Simulation summary

Compound, Space group, Functional, Lowest optical phonon at the zone centre (negative if imaginary) [cm⁻¹]
RbMgTlF4, "I4mm, No. 107", SevenNet-l3i5 (machine-learned potential), 50.43